Calculated properties

## ZnInGaO4 (space group R3m), Sr on Ga's site, ordered model, charge -1, no free-carrier scattering, 1e20 defects/cm³
PBEsol (partly with r2SCAN force constants) + T-matrix and Boltzmann transport results
remark: the same calculation in r2SCAN missed its lab check on dopants that give free carriers; the real, disordered material conducts heat much less well
average phonon-defect scattering rate at 0.5 THz due to the mass difference only: 0.00043 ns⁻¹
average phonon-defect scattering rate at 1 THz due to the mass difference only: 0.0071 ns⁻¹
average phonon-defect scattering rate at 1.5 THz due to the mass difference only: 0.042 ns⁻¹
average phonon-defect scattering rate at 2 THz due to the mass difference only: 0.11 ns⁻¹
average phonon-defect scattering rate at 3 THz due to the mass difference only: 0.29 ns⁻¹
average phonon-defect scattering rate at 4 THz due to the mass difference only: 3.1 ns⁻¹